{"formula": "tungsten disilicide", "sg": "I4/mmm", "case": "randomly placed B atoms on Si sites, Si-site fraction 9%, overall site fraction 5.8/100, no phonons, direction-averaged", "xc": "LDA + Kubo-Greenwood on PBEsol geometries", "remark": "not checked against measurements; over 15% unsure, as the sampled cells differ; the extrapolation to zero broadening is over 20% unsure; the host has few or slow carriers, so it may be off severalfold", "electrical resistivity in the T → 0 limit [μΩ-cm]": 25.4, "residual resistivity per unit defect concentration [μΩ cm per % of sites]": 4.4}
{"formula": "titanium disilicide", "sg": "Fddd", "case": "antisite disorder, degree of long-range order η = 0.89, 1 for perfect order, 0 for a random alloy, no lattice vibrations, isotropic average", "xc": "LDA + Kubo-Greenwood on PBEsol geometries", "remark": "not checked against measurements", "electrical resistivity in the T → 0 limit [μΩ-cm]": 101}